Calculations on CaTiN2 in P4/nmm with DFT (r2SCAN) yield a static dielectric constant ε_0 of 28.

With DFT (r2SCAN), we obtain for ZnPd3O6 in Cmmm a static dielectric constant ε_0 of 19.

With DFT (r2SCAN), we obtain for ilmenite-type MgSnO3 in #148 a static dielectric constant ε_0 of 10. As measured, MgSnO3 (phase not stated) has a static permittivity of 33 (ceramic, 293 K, at 1 MHz).

With r2SCAN and r2SCAN+rVV10, we obtain for ordered Cd0.5Zn0.5Te in #156 a static dielectric constant ε_0 of 10.

With r2SCAN and r2SCAN+rVV10, we obtain for AsP3 in Cm a static dielectric constant ε_0 of 9.

With r2SCAN+U and HSE06, we obtain for Li2FeBr4 in #65 a static dielectric constant ε_0 of 10.

Calculations on Ba4SnP4 in #137 with r2SCAN and r2SCAN+rVV10 yield a static dielectric constant ε_0 of 20.

Calculations on Ag2Cr2GeS6 in #12 with r2SCAN and HSE06 yield a static dielectric constant ε_0 of 9.

With DFT (r2SCAN), we obtain for CaY2ZrO6 in #146 a static dielectric constant ε_0 of 15.

With DFT (r2SCAN), we obtain for RbClO3 in #160 a static dielectric constant ε_0 of 5.

Calculations on Ga5P3Te2S in Pmm2 with DFT (r2SCAN) yield a static dielectric constant ε_0 of 12.

Calculations on Na3AsS3 in #198 with DFT (r2SCAN) yield a static dielectric constant ε_0 of 10.

With r2SCAN and r2SCAN+rVV10, we obtain for C4H12AgNS5 in #9 a static dielectric constant ε_0 of 5.

With r2SCAN and r2SCAN+rVV10, we obtain for ordered CdSe0.5S0.5 in #115 a static dielectric constant ε_0 of 9.

With r2SCAN+U and HSE06, we obtain for YNi(SO4)(OH)3 in #62 a static dielectric constant ε_0 of 8.

Calculations on Bi(HSeO3)(SeO3) in Cmc21 with r2SCAN and r2SCAN+rVV10 yield a static dielectric constant ε_0 of 12.

With r2SCAN and r2SCAN+rVV10, we obtain for Cs6K3AlSb4 in #194 a static dielectric constant ε_0 of 11.

With DFT (r2SCAN), we obtain for Mg2B24C in #118 a static dielectric constant ε_0 of 10.

Calculations on LiGaSi2O6 clinopyroxene in #15 with DFT (r2SCAN) yield a static dielectric constant ε_0 of 9.

Calculations on Ag3RhF6 in #12 with DFT (r2SCAN) yield a static dielectric constant ε_0 of 9.

With DFT (r2SCAN), we obtain for BaErAgS3 in C2/m a static dielectric constant ε_0 of 16.

With DFT (r2SCAN), we obtain for NaNdTiO4 in P4/nmm a static dielectric constant ε_0 of 23.

Calculations on Mg2Cr3TiS8 in #166 with r2SCAN and HSE06 yield a static dielectric constant ε_0 of 11.

With DFT (r2SCAN), we obtain for Bi2TiO5 in #62 (remark: has imaginary modes) a static dielectric constant ε_0 of 38.

With DFT (r2SCAN), we obtain for ordered Mg0.5Cd0.5O in #8 a static dielectric constant ε_0 of 8.

Calculations on ordered Mg0.75Cd0.25Se in #215 with r2SCAN and r2SCAN+rVV10 yield a static dielectric constant ε_0 of 7.

Calculations on Ca2InGaS5 in #36 with DFT (r2SCAN) yield a static dielectric constant ε_0 of 17.

Calculations on NbNiGa in F-43m with DFT (r2SCAN) yield a static dielectric constant ε_0 of 36.

With DFT (r2SCAN), we obtain for CaFe2O4-type SrSc2O4 a static dielectric constant ε_0 of 18.

Calculations on TiRuTe in #216 with DFT (r2SCAN) yield a static dielectric constant ε_0 of 29.

Calculations on CaAlB3O7 in #67 with DFT (r2SCAN) yield a static dielectric constant ε_0 of 11.

Calculations on Ba3Ir(CN)3 in #176 with DFT (r2SCAN) yield a static dielectric constant ε_0 of 13.